CsCl-type CuSc, r2SCAN-optimized geometry by HSE06 hybrid DFT -> ⟨vF⟩ 7.14 ×10⁵ m/s